Calculated properties

orthorhombic ordered Ga$_{0.5}$Al$_{0.5}$P$_{0.25}$As$_{0.75}$ in No. 38; hybrid DFT (HSE06); theoretical band gap: 1.9 eV
InAlN2 in R3m, (11-20) surface, 6.6 Å film; LAK (remark: doubtful: it includes the strain energy of another functional's geometry); surface energy: 1.5 J/m²
hexagonal MoSeTe in No. 186, 2D sheet, 1L nanosheet; HSEsol; theoretical band gap: 1.9 eV
monoclinic Sc$_{2}$O$_{3}$, F substituting for O (FO) (site 2 of 5), site fraction 1/18; DFT (r2SCAN) (remark: doubtful: it includes the strain energy of another functional's geometry); substitution energy: 0.8 eV
tetragonal rubidium indium sulfide (RbInS$_{2}$) in No. 140, neutral In self-interstitial (In$_\text{i}$), 32-atom supercell, elemental reference states; r2SCAN+D3(BJ); formation energy: 4.1 eV
orthorhombic ordered Sn$_{0.125}$Si$_{0.375}$Ge$_{0.5}$ in No. 38, neutral Ge vacancy (VGe) (next to 4 Si), biaxially strained by -2% in the (001) plane, cell of 32 atoms; DFT (PBE); mean outward shift of the defect site's first shell of neighbours: -0.333 Å; largest shift of a host atom: 0.414 Å
monoclinic intermetallic Fe$_{2}$Co$_{5}$ (100) in No. 12, 11.8 Å thick film; MACE-MPA-0 (machine-learned potential); surface energy: 2.6 J/m²
hexagonal ordered GaTe$_{0.5}$Se$_{0.5}$ in No. 186, 2D sheet, number of layers: 2; PET-OMat-S+D3(BJ) (machine-learned potential); cleavage energy: 0.3 J/m²
orthorhombic LaSO (110) in No. 64, 5.4 Å thick film; r2SCAN+D3(BJ); surface energy: 1.1 J/m²
rock-salt BaO in No. 225; WC; volume: 21 Å³ per atom
monoclinic GaTe, 2D sheet, 1L nanosheet; PBE+D3 (remark: doubtful: it includes the strain energy of another functional's geometry); cleavage energy: 0.4 J/m²
trigonal ordered Mg$_{0.5}$Zn$_{0.5}$O (11$\bar{2}$0) in No. 156, 8.2 Å thick film; revPBE; ionization energy: 5.6 eV
hexagonal diamond Si in P63/mmc, (0001) surface, 19.1 Å film, hydrogen-capped; DFT (PBEsol); ionization energy: 4.5 eV
rhombohedral intermetallic Pt$_{3}$CuAl$_{4}$ in No. 146, In substituting for Al (InAl) (next to 1 Cu and 6 Pt), site fraction 1/16; DFT (PBEsol); lattice constant a: 6.879 Å; lattice constant c: 8.443 Å; mean distance from the doped site to its 7 nearest neighbours: 2.713 Å; change in volume per atom: 1.672 %
monoclinic ordered Cd$_{0.8}$Zn$_{0.2}$Se in No. 8; DFT (PBEsol); formation energy: -0.6 eV per atom
monoclinic ordered Sn$_{0.375}$Ge$_{0.625}$S$_{0.5}$Se$_{0.5}$ in No. 6, 2D sheet, number of layers: 2; PBE0@PBE (remark: doubtful); electron affinity: 3.8 eV
Co6Ni2SiGe3 in Pm; MACE-MPA-0 (machine-learned potential); transverse speed of sound in a polycrystal: 2.992 km/s; elastic Debye temperature: 443.7 K
Co2NiSi6 in P-3m1, (11-20) surface, 5.6 Å film; DFT (LDA); theoretical band gap: 0.0 eV
monoclinic niobium tin sulfide (NbSnS$_{4}$) in No. 10, 2D sheet, 1L nanosheet; PBE+D3(BJ); formation energy: -0.7 eV per atom
tetragonal ordered Mg$_{0.8}$Zn$_{0.2}$O in No. 87; rigid-ion Morse (force field); shear modulus (Hill average): 103.2 GPa; Young's modulus (Hill average): 258.1 GPa; elastic constant C11: 305.1 GPa; elastic constant C12: 104.2 GPa; elastic constant C13: 108.5 GPa; elastic constant C33: 298.5 GPa
monoclinic hafnium silicide (HfSi) in No. 15; DFT (PBE); density of states within about 0.4 eV of the Fermi level: 0.311 states/eV per atom
beta-Ga2O3 in C2/m, (100) surface, 6.0 Å film; DFT (r2SCAN); surface energy: 0.6 J/m²
rutile CrO$_{2}$ (001), 5.8 Å thick film; DFT (r2SCAN) (remark: doubtful: it includes the strain energy of another functional's geometry); surface energy: 1.4 J/m²
GeSi5N8 in Pm, C substituting for N (site 8 of 8), 1 in 16; DFT (PBE); net spin moment of the cell: 1 μB; largest spin moment on one atom: 0.378 μB